{"compound": "reaction CH* → C* + H* on Sc/Si-terminated ScSi(010) (axes c < a < b)", "method": "harmonic transition-state theory on RPBE//rev-vdW-DF2", "log₁₀ of the forward rate constant k_f (s⁻¹) at 200 °C": 0.3, "log₁₀ of the forward rate constant k_f (s⁻¹) at 300 °C": 2.5, "log₁₀ of the forward rate constant k_f (s⁻¹) at 400 °C": 4.1, "log10(k_rev/s⁻¹) at 300 °C, per site at unit coverages": 8.3}
{"compound": "reaction MoO2(acac)2* → MoO2(CH3C(O)CC(CH3)O)(acac)* + H* on Mo(110) precovered with 3.4 C2H5 per nm²", "system": "1.75 nm² cell, acac: acetylacetonate", "method": "harmonic transition-state theory on rev-vdW-DF2", "remark": "this method missed its lab check on clean surfaces' barriers; may be too fast, as any rise to the separated fragments isn't counted", "log₁₀ of the forward rate constant k_f (s⁻¹) at 200 °C": 7.5, "log₁₀ of the forward rate constant k_f (s⁻¹) at 300 °C": 8.5, "log₁₀ of the forward rate constant k_f (s⁻¹) at 400 °C": 9.3, "common logarithm of the reaction probability per surface collision from the gas phase at 300 °C, layer blocking not included": 0.0}
{"compound": "reaction Al(CH3CH(CH2)CH3)2(hfac)* → Al(CH3CH(CH2)CH3)(hfac)* + CH3CH(CH2)CH3* on Al/Cu-terminated θ-CuAl2(101)", "system": "hfac: hexafluoroacetylacetonate", "method": "harmonic transition-state theory on optB88-vdW//rev-vdW-DF2", "remark": "the same calculation in rev-vdW-DF2 missed its lab check on barriers; the surface itself rearranges; the barrier may be far too high, as the top wasn't joined to the reactant; no saddle, as the path falls straight to the products; further bonds break past the saddle", "log₁₀ of the forward rate constant k_f (s⁻¹) at 200 °C": 9.1, "log₁₀ of the forward rate constant k_f (s⁻¹) at 300 °C": 9.8, "log₁₀ of the forward rate constant k_f (s⁻¹) at 400 °C": 10.2}
{"compound": "the reaction Ir(acac)* + H* → Ir* + Hacac* on Ir(211)", "system": "Hacac: acetylacetone (enol), acac: acetylacetonate", "method": "harmonic transition-state theory on r²SCAN+rVV10//rev-vdW-DF2", "remark": "the same calculation in rev-vdW-DF2 missed its lab check on barriers; the saddle is only one stage's, and another may be higher; DFT didn't follow the whole path", "log10(k_f/s⁻¹) at 200 °C, per site at unit coverages": -2.5, "log10(k_f/s⁻¹) at 300 °C, per site at unit coverages": 0.3, "log10(k_f/s⁻¹) at 400 °C, per site at unit coverages": 2.2, "log10(k_rev/s⁻¹) at 300 °C, per site at unit coverages": 6.4}